Computed values

Ba-Ag-Zn compound BaAg2Zn2 (I4/mmm), (1 0 0) facet, slab thickness = 4.7 Å
functional: DFT-PBEsol
theoretical bandgap energy: 0.0 eV

scandium indium sulfide Sc2InS4 (I41/amd)
functional: HSE12s
electronic density of states near the Fermi level (within about 0.4 eV): 0.290 states/eV per atom

tetragonal CeC2 (I4/mmm), (110) surface, 15.7 Å film
functional: DFT-PBEsol
theoretical bandgap energy: 0.0 eV
lab value: bulk CeC2 (CaC2 type, I4/mmm): band gap = 0 eV (metallic, no gap)

hcp Al, Pb substitutional, substitution level 1/48
functional: DFT-PBEsol
electronic density of states near the Fermi level (within about 0.4 eV): 0.451 states/eV per atom

V-Mo compound VMo2 (C2/m), (0 0 1) facet, slab thickness = 17.4 Å
functional: DFT-PBEsol
surface energy γ: 3.1 J m-2

SrO3 (Aea2), (100) surface, 14.7 Å film
functional: DFT-HSE06
theoretical bandgap energy: 4.3 eV

rubidium potassium niobium oxide Rb2KNbO4 (I-42m), Ba substituting for K, substitution level 1/4
functional: DFT-PBEsol
remark: doubtful
net μ_spin per cell: 0.185 μB
highest spin moment of any atom: 0.013 μB

lanthanum platinum iodide LaPtI (P-3m1)
functional: r2SCAN+D3(BJ)
hole effective mass (harmonic mean over directions): 0.679 m₀

zircon-type LuVO4 (I41/amd), Pd substituting for vanadium, substitution level 1/6
functional: r2SCAN+rVV10
net μ_spin per cell: 1 μB
highest spin moment of any atom: 0.322 μB

SiTe (Cmc21), two-dimensional crystal, 1 layer thick
functional: rev-vdW-DF2
cleavage energy: 0.4 J m-2

V-Ru compound V2Ru (Cmcm), (0 0 1) facet, slab thickness = 4.2 Å
functional: DFT-PBEsol
electronic density of states near the Fermi level (within about 0.2 eV): 1.285 states/eV per atom

Zr-Rh-Pd-Al compound Zr3RhPd2Al3 (P-62m), (10-10) facet, slab thickness = 6.2 Å
functional: DFT-r2SCAN
remark: doubtful
electronic density of states near the Fermi level (within about 0.2 eV): 0.956 states/eV per atom

barium copper tin antimonide BaCuSnSb (Cmcm)
functional: DFT-r2SCAN
unit-cell parameter a: 4.807 angstrom
b-axis length: 18.85 angstrom
unit-cell edge length c: 4.863 angstrom
volumetric mass density: 6.652 g/cm3
average distance from each atom to its closest neighbor: 2.901 angstrom
shortest nearest-neighbor distance: 2.635 angstrom

Hf2Au3Cu (P4mm)
functional: optB88-vdW
electronic density of states near the Fermi level (within about 0.2 eV): 0.491 states/eV per atom

La-Y-Co compound La7YCo3 (P3), neutral O at an interstitial site, 33 atoms/cell
functional: DFT-r2SCAN
remark: doubtful: this method may have relaxed the cell to another structure than the given one
electronic density of states near the Fermi level (within about 0.4 eV): 0.992 states/eV per atom

tantalum vanadium oxide Ta2VO6 (Cm)
functional: MACE-MPA-0 (machine-learned potential)
Voigt–Reuss–Hill shear modulus: 72.02 GPa
Hill Young's modulus EH: 189.9 GPa
highest Γ-point phonon frequency of the simulation cell: 812.1 cm⁻¹
polycrystalline Poisson's ratio ν (Hill average): 0.318
longitudinal sound velocity vl (polycrystalline): 5.886 km s⁻¹
polycrystalline transverse sound velocity: 3.039 km s⁻¹